[PBE+D3(BJ)] HfSSe (P63mc), sheet, 2 layers: theoretical Eg^dir = 1.073 eV
[PBEsol] SrCu2O3 (#65), (100) face, 7.8-Å-thick slab (remark: doubtful: the gap is so narrow that the bands may be crossed or inverted): theoretical Eg^dir = 0.054 eV
[HSE06@PBE] AlYO3 (P3m1), (11-20) surface, 9.9 Å film: theoretical Eg^dir = 4.426 eV
[PBE] Mg3Zn2O5 (C2/m): theoretical Eg^dir = 3.087 eV
[HSE06@PBE] MgCd2Te3 (#156), (11-20) face, 4.7-Å-thick slab: theoretical Eg^dir = 2.884 eV
[r2SCAN] In5PAs4 (#119), (100) face, 4.3-Å-thick slab: theoretical Eg^dir = 1.837 eV
[PBE] HfO2 (hafnium oxide) (#137), (100) face, 5.3-Å-thick slab: theoretical Eg^dir = 2.457 eV [experiment: bulk HfO2 (phase not stated): smallest direct gap = 5.9 eV]
[PBEsol] In4AlSb5 (#160), (11-20) face, 9.1-Å-thick slab: theoretical Eg^dir = 0.933 eV